{"formula": "the reaction H2O* → OH* + H* on Mo(110) precovered with 8.9 Cl per nm²", "case": "1.12 nm² cell", "xc": "r2SCAN+rVV10//rev-vdW-DF2", "remark": "the same calculation in rev-vdW-DF2 missed its lab check on clean surfaces' barriers; the barrier may be too high, as the path starts above the reactants' lowest state; the layer rearranges into a higher form than its reference, and a lower one may exist", "activation energy from the adsorbed reactant [eV]": 0.91, "ETS relative to the gas-phase reactant [eV]": 0.71}